formula & space group & theory & DOS within ~0.2 eV of E_F [states/eV per atom] \\
\hline
Ti2CSi & No. 26 & vdW-DF3-opt2 & 0.271 \\